Computed values

Within r2SCAN+rVV10, a Br atom (bonded to Si of the surface) of reacted HBr (split into Br (on Si) and H (on Si)) on bare Si(100), with buckled dimers (p(2×2)) (coverage 0.85 per nm²) (remark: other products may be lower) is found to have an adsorbate–surface Br–Si bond length of 2.25 angstrom and a height h above the top non-H atom of the adsorbate-free slab of 1.8 angstrom. Within r2SCAN+rVV10, a Br atom (bonded to Si; one of 2 alike) of gaseous dibromosilane (SiH2Br2) (isolated gas-phase molecule) is found to have a Br–Si bond length of 2.20 angstrom. A Br atom (bonded to Si and Co of the surface; one of 2 alike) of reacted Br2 (split into 2 × Br (on Co and Si)) on (111)-oriented CoSi2 with a bare surface ending in the atomic planes Si, Co, Si (coverage = 0.91/nm2) was studied in r2SCAN+rVV10 (remark: other products may be lower), where its adsorbate–surface Br–Si bond length equals 2.36 angstrom, its adsorbate–surface Br–Co bond length equals 2.52 angstrom and its height h above the top non-H atom of the adsorbate-free slab equals 1.8 angstrom. Within r2SCAN+rVV10, a Br atom (bonded to Si of the surface; accepting an H bond from O) of reacted HfBr4 (split into Br3Hf (on O and Si) and Br (on Si)) on dried non-crystalline SiO2 with strained, surface-exposed Si and free OH at an areal density of 1.4 nm⁻² (coverage = 0.69/nm2) (remark: one small patch, and a learned potential made the glass; the surface is metastable, as it has a lower form; other products may be lower) is found to have an adsorbate–surface Br–Si bond length of 2.20 angstrom, a H···acceptor distance of the hydrogen bond accepted from O of 2.62 angstrom and a height h above the top non-H atom of the adsorbate-free slab of 0.0 angstrom.